{"formula": "MgTa2S4", "sg": "Imm2", "case": "at 4 GPa", "xc": "SG4", "Hill shear modulus [GPa]": 38.50, "Young's modulus (Voigt–Reuss–Hill average) [GPa]": 104.1, "Poisson's ratio (Hill)": 0.352, "longitudinal wave velocity of the polycrystalline aggregate [km s⁻¹]": 4.868, "S-wave velocity of the polycrystalline material [km s⁻¹]": 2.328, "elastic Debye temperature θ_D [K]": 302.1}
{"formula": "rhombohedral MnCr2SiSe6", "sg": "R3, rhombohedral", "xc": "MACE-MPA-0 (machine-learned potential)", "Hill shear modulus [GPa]": 34.02, "Young's modulus (Voigt–Reuss–Hill average) [GPa]": 86.61, "second-order elastic constant C11 [GPa]": 116.9, "second-order elastic constant C12 [GPa]": 44.73, "second-order elastic constant C13 [GPa]": 42.03, "second-order elastic constant C33 [GPa]": 86.85}
{"formula": "rhombohedral V6C3O", "sg": "R3, rhombohedral", "xc": "GFN1-xTB (tight binding)", "Hill shear modulus [GPa]": 66.82, "Young's modulus (Voigt–Reuss–Hill average) [GPa]": 175.7, "second-order elastic constant C11 [GPa]": 249.2, "second-order elastic constant C12 [GPa]": 97.38, "second-order elastic constant C13 [GPa]": 129.8, "second-order elastic constant C33 [GPa]": 210.9}
{"formula": "tetragonal ordered K0.6Na0.4Br", "sg": "I4/mmm, tetragonal", "xc": "MACE-MPA-0 (machine-learned potential)", "Hill shear modulus [GPa]": 8.34, "Young's modulus (Voigt–Reuss–Hill average) [GPa]": 21.31, "second-order elastic constant C11 [GPa]": 26.03, "second-order elastic constant C12 [GPa]": 13.06, "second-order elastic constant C13 [GPa]": 8.11, "second-order elastic constant C33 [GPa]": 33.00}
{"formula": "tetragonal Ba-Ag-Ga compound BaAgGa6", "sg": "P4/mmm, tetragonal", "xc": "PBEsol", "Hill shear modulus [GPa]": 27.26, "Young's modulus (Voigt–Reuss–Hill average) [GPa]": 71.24, "second-order elastic constant C11 [GPa]": 85.42, "second-order elastic constant C12 [GPa]": 48.37, "second-order elastic constant C13 [GPa]": 43.61, "second-order elastic constant C33 [GPa]": 114.7}
{"formula": "LaFe2Zn2C", "sg": "P4/mmm", "xc": "PBEsol", "remark": "doubtful: the cell is unstable against strain in DFT", "Hill shear modulus [GPa]": 90.44, "Young's modulus (Voigt–Reuss–Hill average) [GPa]": 225.7, "second-order elastic constant C11 [GPa]": 323.0, "second-order elastic constant C12 [GPa]": 98.05, "second-order elastic constant C13 [GPa]": 85.38, "second-order elastic constant C33 [GPa]": 198.8}
{"formula": "NbMoPtNi", "sg": "Pmmm", "xc": "MACE-MPA-0 (machine-learned potential)", "Hill shear modulus [GPa]": 101.2, "Young's modulus (Voigt–Reuss–Hill average) [GPa]": 267.0, "Poisson's ratio (Hill)": 0.320, "longitudinal wave velocity of the polycrystalline aggregate [km s⁻¹]": 5.569, "S-wave velocity of the polycrystalline material [km s⁻¹]": 2.867, "elastic Debye temperature θ_D [K]": 388.1}
{"formula": "tetragonal Ti-Mo-Cu compound Ti3Mo2Cu", "sg": "P4/mmm, tetragonal", "xc": "EAM (force field)", "Hill shear modulus [GPa]": 67.26, "Young's modulus (Voigt–Reuss–Hill average) [GPa]": 174.9, "second-order elastic constant C11 [GPa]": 216.6, "second-order elastic constant C12 [GPa]": 115.3, "second-order elastic constant C13 [GPa]": 116.1, "second-order elastic constant C33 [GPa]": 189.8}
{"formula": "rhombohedral AlB6P7", "sg": "R3, rhombohedral", "xc": "PET-OMat-S (machine-learned potential)", "Hill shear modulus [GPa]": 116.6, "Young's modulus (Voigt–Reuss–Hill average) [GPa]": 271.0, "second-order elastic constant C11 [GPa]": 297.4, "second-order elastic constant C12 [GPa]": 52.55, "second-order elastic constant C13 [GPa]": 46.09, "second-order elastic constant C33 [GPa]": 320.6}
{"formula": "tetragonal MnAl2B2 (manganese aluminum boride)", "sg": "P4/mbm, tetragonal", "xc": "HSE06", "remark": "doubtful", "Hill shear modulus [GPa]": 103.6, "Young's modulus (Voigt–Reuss–Hill average) [GPa]": 254.2, "second-order elastic constant C11 [GPa]": 376.7, "second-order elastic constant C12 [GPa]": 89.38, "second-order elastic constant C13 [GPa]": 46.57, "second-order elastic constant C33 [GPa]": 293.2}
{"formula": "rhombohedral In2Al3N3P2", "sg": "R3m, rhombohedral", "xc": "SevenNet-0 (machine-learned potential)", "remark": "doubtful: it relaxed to a cell whose proportions differ from the given one's by over 8%", "Hill shear modulus [GPa]": 21.29, "Young's modulus (Voigt–Reuss–Hill average) [GPa]": 58.71, "second-order elastic constant C11 [GPa]": 100.5, "second-order elastic constant C12 [GPa]": 45.37, "second-order elastic constant C13 [GPa]": 90.80, "second-order elastic constant C33 [GPa]": 183.0}
{"formula": "tetragonal Ba4SbAsBr2", "sg": "I-4m2, tetragonal", "xc": "PBEsol", "Hill shear modulus [GPa]": 15.89, "Young's modulus (Voigt–Reuss–Hill average) [GPa]": 39.78, "second-order elastic constant C11 [GPa]": 75.38, "second-order elastic constant C12 [GPa]": 8.38, "second-order elastic constant C13 [GPa]": 8.54}
{"formula": "trigonal Hf2SnSe6 (hafnium tin selenide)", "sg": "P-31m, trigonal", "xc": "PET-OMat-S+D3(BJ) (machine-learned potential)", "Hill shear modulus [GPa]": 21.62, "Young's modulus (Voigt–Reuss–Hill average) [GPa]": 54.47, "second-order elastic constant C11 [GPa]": 99.45, "second-order elastic constant C12 [GPa]": 35.11, "second-order elastic constant C13 [GPa]": 15.47, "second-order elastic constant C33 [GPa]": 44.11}
{"formula": "tetragonal Lu-Fe-Mg compound Lu4FeMg3", "sg": "P4/mmm, tetragonal", "case": "lattice parameters set to Lu4FeZn3 values", "xc": "PET-OMat-S (machine-learned potential)", "Hill shear modulus [GPa]": 31.90, "Young's modulus (Voigt–Reuss–Hill average) [GPa]": 85.18, "second-order elastic constant C11 [GPa]": 119.1, "second-order elastic constant C12 [GPa]": 65.74, "second-order elastic constant C13 [GPa]": 76.33, "second-order elastic constant C33 [GPa]": 100.2}
{"formula": "orthorhombic SrPb3Ti4O12 (strontium lead titanium oxide)", "sg": "Amm2, orthorhombic", "xc": "MACE-MPA-0+D3(BJ) (machine-learned potential)", "Hill shear modulus [GPa]": 61.46, "Young's modulus (Voigt–Reuss–Hill average) [GPa]": 154.8, "Poisson's ratio (Hill)": 0.259, "longitudinal wave velocity of the polycrystalline aggregate [km s⁻¹]": 5.114, "S-wave velocity of the polycrystalline material [km s⁻¹]": 2.917, "elastic Debye temperature θ_D [K]": 415.2}
{"formula": "trigonal Cd2Hg4S5Se", "sg": "P3m1, trigonal", "xc": "Stillinger-Weber (force field)", "Hill shear modulus [GPa]": 27.80, "Young's modulus (Voigt–Reuss–Hill average) [GPa]": 72.86, "second-order elastic constant C11 [GPa]": 103.8, "second-order elastic constant C12 [GPa]": 46.60, "second-order elastic constant C13 [GPa]": 42.04, "second-order elastic constant C33 [GPa]": 107.6}